Computed values

InNaO3Sr [C2/m, monoclinic] by DFT-HSE06 → atomic volume 14 Å³ per atom
LaCuGa [P-6m2] by DFT-r2SCAN → E_f -0.5 eV per atom
GeLi2MgS4 [P-42m, tetragonal], gap: own, wavelength: 589, thickness: 500 by DFT-r2SCAN → birefringence (λ = 589 nm) 0.054, Abbe number 20.5
Ba2CaO6Te [Fm-3m, cubic] by DFT-HSE06 → calculated energy gap 5.4 eV